First-principles data

* AuPTeI [Pmc21]: optB88-vdW (remark: doubtful: the cell and its end members may not have kept one structure) energy of mixing ΔE_mix (reference states: AuTe2I and AuP2I, both in space group Pmma) 10.93 meV per atom